XeF2(ads) on bare cubic-phase TaN(100), distorted, coverage 0.65 per nm², reacted: split into Xe (on Ta) and 2 × F (on Ta), 2 Xe-F bonds opened; r2SCAN+rVV10 (remark: the thin slab distorts; the surface is metastable, as it has a lower form); net Bader charge on the adsorbate's original atoms: -1.38 e; work function shift upon adsorption: 0.28 eV
isolated neutral P–Mo diatomic system, lowest-energy state found, with respect to the isolated atoms; scalar-relativistic ωB97M-V (remark: not checked against measurements); interaction energy ΔE_int at 0.2 Å: 11394.3 eV; interaction energy ΔE_int at 0.25 Å: 6975.6 eV; interaction energy ΔE_int at 0.3 Å: 4567.0 eV; interaction energy ΔE_int at 0.35 Å: 3170.6 eV; interaction energy ΔE_int at 0.4 Å: 2278.8 eV; interaction energy ΔE_int at 0.45 Å: 1631.8 eV
MoO(CH3)Cl(a) → MoOCl(a) + CH3(a) on the molybdenum (110) surface; harmonic transition-state theory on r2SCAN+rVV10//rev-vdW-DF2 (remark: the same calculation in rev-vdW-DF2 missed its lab check on barriers; an earlier saddle may be higher); lg(k_fwd/s⁻¹) at 200 °C: 11.2; lg(k_fwd/s⁻¹) at 300 °C: 11.4; lg(k_fwd/s⁻¹) at 400 °C: 11.6; 300 °C reverse rate constant per site at unit coverages, log10(k/s⁻¹): 6.1
thermal ALD, film: TaSi2, starting surface: TaSi2(10-12), Si-terminated, pulse sequence: TaI5, SiH3CH3, doses: 10 Pa for 2 s then 100 Pa for 10 s, with 5 s purges; a mean-field microkinetic model on optB88-vdW//rev-vdW-DF2 (worse than guessing on published processes) (remark: this model missed its lab check; growth from the precursor alone may be false; saturation is unsure, as dense layers rebuild the surface; no growth of TaSi2, with solid C favoured; that may be false, as this functional puts deposition too far uphill; not yet steady; the outcome rests on a by-product's vapour pressure, which is very unsure); net Si loading per cycle at T = 200 °C: -0.065 atoms/nm²; net Ta loading per cycle at T = 200 °C: 0.00 atoms/nm²
amorphous In-Ga-Zn oxide (In:Ga:Zn = 2:1:1), O atom (neighbours In at 2.02 Å (which has 5 O), In at 2.14 Å (6 O), In at 2.14 Å (6 O)), defect-free, quenched sample 2, 1 eV broadening, energy scale calibrated to ZnO's measured peak; r2SCAN with a full core hole (remark: such values missed their lab check; a learned potential made the glass); oxygen K-edge XAS onset (0.25 Mb cross-section threshold): 530.93 eV; center of mass of the O K-edge XAS spectrum between 528 and 548 eV: 538.13 eV; oxygen K-edge absorption peak energy (1st of 5 peaks): 533.1 eV; O K-edge photoabsorption peak location (no. 2 of 5): 535.2 eV; hν at O K-edge XAS peak 3 of 5: 537.4 eV; E_peak (O K-edge XAS, peak 4 of 5): 543.6 eV
Ta(CH3)2_ads → Ta(CH2)(CH3)_ads + H_ads on aluminum-terminated Al3Ta(110); rev-vdW-DF2 (remark: the barrier may be too low, as DFT didn't follow the whole path); stretched C-H bond length in the TS geometry (bond breaking): 1.54 Å; magnitude of the imaginary frequency at the transition state in the rigid-slab approximation: 1040 cm-1; q_ads(TS), net Bader charge: -0.84 e; ZPE correction to Ea,fwd: -0.12 eV
zinc-blende GeSi in F-43m, P on Si's site, ordered model, charge +1, no free-carrier scattering, 1e20 defects/cm³; PBEsol (partly with r2SCAN force constants) + T-matrix and Boltzmann transport (remark: the same calculation in r2SCAN missed its lab check on dopants that give free carriers; the real, disordered material conducts heat much less well); LTC at 300 K with the defect modelled solely by its mass difference ΔM: 108 W/m·K; κL (300 K, defect IFC perturbation only): 99.6 W/m·K
amorphous In-Ga-Zn oxide (In:Ga:Zn = 2:1:2), O atom (neighbours Ga at 1.84 Å (which has 3 O), Zn at 2.01 Å (4 O), In at 2.23 Å (5 O), Ga at 2.31 Å (5 O); 2.82 Å from the defect) at an O vacancy (charge +1; the missing O was bonded to 2 Ga and 1 Zn; nearest metals Ga at 1.6 Å, Ga at 1.9 Å, Zn at 2.1 Å, Zn at 3.0 Å and In at 3.2 Å); r²SCAN (remark: not checked against measurements; a learned potential made the glass; this form is never the stable one in HSE06); ¹⁷O isotropic hfcc: -38.9 MHz; ¹⁷O HFC tensor principal value of least magnitude: -28.8 MHz; ¹⁷O HFC tensor principal value of intermediate magnitude: -29.0 MHz; ¹⁷O hyperfine principal value (largest in magnitude): -58.9 MHz
pristine TiN (100) facet, C atom (in C4H12NSi; bonded to 3 H and Si; one of 2 alike) of the adsorbed product of the step SiMe2(NMe2)2 → SiMe2(NMe2)* + NMe2*, surface coverage 0.86 nm⁻²; PBEsol ΔSCF on r2SCAN+rVV10 geometries (remark: its lab check passed, but had no case like this; the product may have lower forms; the hole is probably overscreened in this small cell); binding energy of the C 1s photoemission line (zero at the Fermi level, calibrated using one measured line): 284.69 eV
cubic calcium fluoride, Ca-site Ge; r2SCAN with HSE06 band edges (remark: a further charge may be stable); highest thermodynamically stable charge state: 2 e
atomic H adsorbed on Ru(0001) precovered with 1.9 chd per nm², 1.59 nm² cell, chd: 1,3-cyclohexadiene; rev-vdW-DF2; sum of net atomic Bader charges over the adsorbate: -0.28 e; adsorbate-induced work function change: -0.05 eV; highest harmonic vibrational frequency of the adsorbate: 1108 cm-1
[Cu(C4H4O6)(H2O)2]⁻(aq), roughly seesaw, singlet, ligand bound by 2 alcohol OH, protonated at coordinated alcohol O ×2; ligand, in any protonation state: L-tartrate; B3LYP-D4/C-PCM with no outer waters; shortest bond length from Cu to the ligand's alcohol OH: 2.404 Å; longest bond length from Cu to the ligand's alcohol OH: 2.540 Å; Cu–O(water) bond distance: 1.968 Å
clean Si-Co-Si trilayer-terminated CoSi2(111), surface Co atom (bonded to 7 Si, and to Al of the adsorbate; 0.6 Å below the adsorbate-free surface's top heavy atom) beside reacted AlMe2Cl (split into CH3AlCl (on Co and Si) and CH3 (on Si)), surface coverage 0.91 nm⁻²; r2SCAN ΔSCF on r2SCAN+rVV10 geometries (remark: its lab check passed, but had no case like this; its calibration, in a metal, may not carry over; other products may be lower); binding energy of the Co 2p3/2 photoemission line (zero at the Fermi level, calibrated using one measured line): 778.52 eV
adatom of Se on the Se face on free-standing monolayer WSSe (Janus 2H); rev-vdW-DF2 (remark: not checked against measurements); binding energy of the free neutral atom to the sheet (positive if bound): 1.36 eV
elementary step cyclo[CH(SiI)CHCHCHCH]* → c-C5H5* + SiI* on the nickel-terminated δ-Ni2Si(100) surface (cell with b < a < c); harmonic transition-state theory on optB88-vdW//rev-vdW-DF2 (remark: the same calculation in rev-vdW-DF2 missed its lab check on barriers); lg(k_fwd/s⁻¹) at 200 °C: 7.3; lg(k_fwd/s⁻¹) at 300 °C: 8.4; lg(k_fwd/s⁻¹) at 400 °C: 9.2
gas-phase reaction BH3(NMe3) → BH3 + NMe3; a collision-limit estimate on ωB97M(2)//PBE0-D3(BJ) (remark: not checked against measurements); log10 of an upper bound on the high-pressure rate constant in s⁻¹ at 200 °C: 1.0; log10 of an upper bound on the high-pressure rate constant in s⁻¹ at 300 °C: 4.0; log10 of an upper bound on the high-pressure rate constant in s⁻¹ at 400 °C: 6.1